SiF2CH3* decomposition to CH3* + SiF2* on an Si-terminated MnP-type RhSi(011) slab with axes labelled so that b < a < c / r²SCAN+rVV10//rev-vdW-DF2 (remark: not checked against measurements) / reaction energy (each species adsorbed separately) -0.45 eV